With LDA, we obtain for SnSi8C(010) surface [Cm, monoclinic] (7.4 Å film) an electron work function of 4.91 eV. Calculations on the (11-20) surface of BaGeAs [P-6m2] (13.7 Å film) with optB88-vdW yield an electron work function of 3.41 eV. With r2SCAN+SOC, we obtain for InAuPdY(110) surface [F-43m, cubic] (9.6 Å film) an electron work function of 3.64 eV. With LDA, we obtain for IrRu2O6(0001) surface [P-3m1, trigonal] (8.2 Å film) an electron work function of 5.73 eV.